Simulation summary

LiGaGeSe4 (I-4); DFT (PBEsol); mean electron effective mass 0.48 electron masses
Ta₃Co₄Al (P4/mmm, No. 123); DFT (r2SCAN); density of states within about 0.2 eV of the Fermi level 0.577 states/eV per atom
Ge₃Si₃N₈ (R3, No. 146), -0.75% isotropic strain within the (0001) plane; PET-MAD-S 1.6+D3(BJ) (machine-learned potential); volume 10.2 Å³ per atom
Fe₂AuPdNi₄ (P4/mmm, No. 123); BEEF-vdW; net magnetic moment 1.11 μB per atom
PbCdF₄ (C2/m, No. 12), cell parameters taken from PbCuF₄; DD-r2SCANH; theoretical smallest direct gap 6.888 eV
Pb₂Zn₂SSe₃ (R3m, No. 160); MS2 (remark: doubtful: it includes the strain energy of another functional's geometry); formation energy -0.44 eV per atom
HfTaSi (P6̄2m, No. 189); DFT (r2SCAN); density of states within about 0.2 eV of the Fermi level 0.849 states/eV per atom
CsVCl₆ (R3̄m, No. 166); r2SCAN+SOC; volume 30.3 Å³ per atom
La6GeTe3S2 (C2/m); hybrid DFT (HSE06); theoretical band gap 0.00 eV
C₁₈H₈S₄ (P2₁/c, No. 14); HSE06+D3; theoretical smallest direct gap 2.647 eV; hole mass (harmonic mean over directions) 1.454 m_e
C₆H₈O₂ (C2/c, No. 15), pressurized to 2 GPa; r2SCAN+D3(BJ) (remark: doubtful: two programs disagree under rVV10); change in volume -11.07 %
Rh₃PtCu₃ (R3m, No. 160); DFT (r2SCAN); theoretical band gap 0.00 eV
MgMn2SnO6 (R3); vdW-DF-cx; net magnetic moment 0.80 μB per atom
GaAl4PAs4 (R3m); SCAN; volume 22.3 Å³ per atom
HfNiGeSi (P4/nmm, No. 129); MACE-MPA-0 (machine-learned potential); elastic constant C44 100.1 GPa; Poisson's ratio (Hill average) 0.240; longitudinal speed of sound in a polycrystal 5.044 km/s; transverse speed of sound in a polycrystal 2.950 km/s; elastic Debye temperature 390.2 K
Ca4PBiS (I4mm), at 1 GPa; DFT (r2SCAN); lattice constant a 5.065 Å; lattice constant c 15.81 Å; density 3.539 g/cm³; mean distance to the nearest neighbour 2.747 Å; mean distance from the Ca site to its 2 nearest neighbours 2.723 Å